Computed values

| formula | space group | system | functional | result |
|---|---|---|---|---|
| NbCo3Al2 | P4/mmm | - | WC | density of states N(E) averaged over approximately EF ± 0.2 eV 0.520 states/eV per atom |
| PdAl6 | P4/mmm, tetragonal | - | SOGGA | density of states N(E) averaged over approximately EF ± 0.2 eV 0.414 states/eV per atom |
| Fe6BSi2 | P-62m, hexagonal | - | r²SCAN | density of states N(E) averaged over approximately EF ± 0.2 eV 0.378 states/eV per atom; spin polarization near the Fermi level -50.90 %; maximum local spin moment 2.495 Bohr magnetons |
| Nb2Ga3 | Cmcm, orthorhombic | - | PBEsol | density of states N(E) averaged over approximately EF ± 0.2 eV 0.459 states/eV per atom |
| Hf5Ni3 | P4/mmm | on the lattice of Ti5Ni3 | r²SCAN | density of states N(E) averaged over approximately EF ± 0.2 eV 0.753 states/eV per atom |
| BaCaScTiO6 | F-43m, cubic | on the lattice of BaSrScTiO6 | PBEsol | density of states N(E) averaged over approximately EF ± 0.2 eV 0.594 states/eV per atom |
| Hf3Nb2Pt | Cmmm, orthorhombic | - | PBEsol | density of states N(E) averaged over approximately EF ± 0.2 eV 1.146 states/eV per atom |
| Mn2Hf3Si4 | C2/m, monoclinic | +1.5% biaxial strain in the (001) plane | r²SCAN | density of states N(E) averaged over approximately EF ± 0.2 eV 0.494 states/eV per atom; mean in-plane normal stress in the tension-positive convention 5.104 GPa |
| Sr2Pd4ZnSi3 | P-4m2, tetragonal | - | WC | density of states N(E) averaged over approximately EF ± 0.2 eV 0.512 states/eV per atom |
| Hf2Co2Ag | P4/mbm | - | PBEsol | density of states N(E) averaged over approximately EF ± 0.2 eV 0.862 states/eV per atom; arithmetic mean of the Voigt and Reuss shear moduli 57.45 GPa; aggregate Young's modulus Y (VRH) 154.2 GPa; C11 225.5 GPa; C12 123.9 GPa; C13 140.3 GPa |
| φ-AgIn2 | - | -0.75% uniaxial strain along [001] | SCAN+rVV10 | density of states N(E) averaged over approximately EF ± 0.2 eV 0.385 states/eV per atom |
| V3N | P-6m2 | - | LDA | density of states N(E) averaged over approximately EF ± 0.2 eV 1.076 states/eV per atom; average electron speed at the Fermi level 2.307 10⁵ m/s |
| CaAg6Ge2 | P4/mmm, tetragonal | -1% biaxial strain in the (001) plane | LDA | density of states N(E) averaged over approximately EF ± 0.2 eV 0.310 states/eV per atom |
| TbPtAs | F-43m, cubic | - | LDA (VWN) | density of states N(E) averaged over approximately EF ± 0.2 eV 3.433 states/eV per atom; average electron speed at the Fermi level 0.282 10⁵ m/s; spin polarization near the Fermi level -98.82 %; maximum local spin moment 5.923 Bohr magnetons |
| ZnNi5 | Cmmm, orthorhombic | -1.5% uniaxial strain along [100] | r²SCAN | density of states N(E) averaged over approximately EF ± 0.2 eV 0.936 states/eV per atom; spin polarization near the Fermi level -60.41 %; maximum local spin moment 0.553 Bohr magnetons |
| AgTi7 | Fm-3m, cubic | - | optB86b-vdW | density of states N(E) averaged over approximately EF ± 0.2 eV 1.920 states/eV per atom |